First-principles data

Within LDA, perovskite SrZrO3 with 6 Hf for Zr in 8 formula units (one quasi-random cell, stress-free) (remark: not checked against measurements) is found to have an energy relative to 0.25 perovskite SrZrO3 + 0.75 perovskite SrHfO3 of 0.6 meV per formula unit.